{"compound": "single Co adatom on one layer of pseudomorphic Pd on Cu(111)", "method": "r2SCAN+rVV10", "remark": "a lower site may have been missed; the adatom is metastable, as it's lower once it enters or rearranges the surface; the adatom is partly embedded, or the surface buckles under it; the added element's arrangement is assumed", "ΔE_ex (exchange with a surface atom) [eV]": -0.550}
{"compound": "single W adatom on Mo(110) with 0.25 ML Pt substituted into the top layer", "method": "r2SCAN+rVV10", "remark": "the added element's arrangement is assumed", "ΔE_ex (exchange with a surface atom) [eV]": -1.613}
{"compound": "single Pd atom adsorbed on Ag(100)", "method": "r2SCAN+rVV10", "ΔE_ex (exchange with a surface atom) [eV]": -0.405}
{"compound": "single W adatom on Al(111) with 0.25 ML Sn substituted into the top layer", "method": "r2SCAN+rVV10", "remark": "the adatom is metastable, as it's lower once it enters or rearranges the surface; the adatom is partly embedded, or the surface buckles under it; the added element's arrangement is assumed", "ΔE_ex (exchange with a surface atom) [eV]": -2.426}
{"compound": "single Hf atom adsorbed on Ir(100)", "method": "r2SCAN+rVV10", "ΔE_ex (exchange with a surface atom) [eV]": 0.145}